Computed values

| Formula | Symmetry | Theory | Result |
|---|---|---|---|
| TlUF5 | #14 | r2SCAN+U | mean Bader charge (Tl) 0.91 e; mean Bader charge (U) 2.91 e; mean Bader charge (F) -0.76 e |
| Hf3VS8 | #12 | r2SCAN+rVV10 | mean Bader charge (Hf) 2.22 e; mean Bader charge (V) 1.65 e; mean Bader charge (S) -1.04 e |
| GaAsS4 | #14 | r2SCAN+rVV10 | mean Bader charge (Ga) 1.31 e; mean Bader charge (As) 1.17 e; mean Bader charge (S) -0.62 e |
| YSc2Ag | #62 | r2SCAN | mean Bader charge (Y) 1.19 e; mean Bader charge (Sc) 0.63 e; mean Bader charge (Ag) -2.44 e |
| V4W4Cr | #139 | r2SCAN | mean Bader charge (V) 0.49 e; mean Bader charge (W) -0.54 e; mean Bader charge (Cr) 0.19 e |
| AgV(SO4)2 | #148 | r2SCAN+U | mean Bader charge (Ag) 0.81 e; mean Bader charge (V) 2.08 e; mean Bader charge (S) 4.09 e; mean Bader charge (O) -1.38 e |
| Mo2Pt9Zn | #123 | r2SCAN | mean Bader charge (Mo) 1.26 e; mean Bader charge (Pt) -0.36 e; mean Bader charge (Zn) 0.75 e |
| thortveitite-type Sc2Ge2O7 | C2/m | r2SCAN | mean Bader charge (Sc) 2.16 e; mean Bader charge (Ge) 2.54 e; mean Bader charge (O) -1.34 e |
| HfRhPtCu | #47 | r2SCAN | mean Bader charge (Hf) 1.83 e; mean Bader charge (Rh) -0.72 e; mean Bader charge (Pt) -1.13 e; mean Bader charge (Cu) 0.02 e |
| Pd4Cu3Sb | #51 | r2SCAN | mean Bader charge (Pd) -0.32 e; mean Bader charge (Cu) 0.22 e; mean Bader charge (Sb) 0.60 e |
| Sr8Pd3Ag2 | #65 | r2SCAN | mean Bader charge (Sr) 1.20 e; mean Bader charge (Pd) -1.90 e; mean Bader charge (Ag) -1.95 e |
| RaAu2(SO4)4 | C2/m | r2SCAN | mean Bader charge (Ra) 1.82 e; mean Bader charge (Au) 1.32 e; mean Bader charge (S) 4.04 e; mean Bader charge (O) -1.29 e |
| ZrMnAs | #189 | r2SCAN | mean Bader charge (Zr) 1.37 e; mean Bader charge (Mn) 0.25 e; mean Bader charge (As) -1.62 e |
| CsTlGa2Cl8 | R-3 | r2SCAN+rVV10 | mean Bader charge (Cs) 0.89 e; mean Bader charge (Tl) 0.80 e; mean Bader charge (Ga) 1.65 e; mean Bader charge (Cl) -0.62 e |
| VAsO4 | #52 | r2SCAN | mean Bader charge (V) 2.33 e; mean Bader charge (As) 1.87 e; mean Bader charge (O) -1.05 e |
| Zr5SnGe2 | #140 | r2SCAN | mean Bader charge (Zr) 1.06 e; mean Bader charge (Sn) -1.91 e; mean Bader charge (Ge) -1.70 e |
| Sc4Au5Zn | #123 | r2SCAN | mean Bader charge (Sc) 1.67 e; mean Bader charge (Au) -1.42 e; mean Bader charge (Zn) 0.43 e |
| CrAg2Au8 | #2 | r2SCAN | mean Bader charge (Cr) 1.01 e; mean Bader charge (Ag) 0.25 e; mean Bader charge (Au) -0.19 e |
| ScMgZn | #189 | r2SCAN | mean Bader charge (Sc) 1.40 e; mean Bader charge (Mg) 1.36 e; mean Bader charge (Zn) -2.76 e |
| LaRh2Si2 | #129 | r2SCAN | mean Bader charge (La) 1.58 e; mean Bader charge (Rh) -1.13 e; mean Bader charge (Si) 0.34 e |
| Mn2TaTe6 | #12 | r2SCAN+rVV10 | mean Bader charge (Mn) 0.88 e; mean Bader charge (Ta) 1.42 e; mean Bader charge (Te) -0.53 e |
| CaAg2Al3 | #191 | r2SCAN | mean Bader charge (Ca) 1.40 e; mean Bader charge (Ag) -1.39 e; mean Bader charge (Al) 0.46 e |
| Ag7Zn2GaSn2 | #65 | r2SCAN | mean Bader charge (Ag) -0.14 e; mean Bader charge (Zn) 0.20 e; mean Bader charge (Ga) 0.23 e; mean Bader charge (Sn) 0.17 e |
| FeCo14Ir | #38 | r2SCAN | mean Bader charge (Fe) 0.44 e; mean Bader charge (Co) 0.03 e; mean Bader charge (Ir) -0.90 e |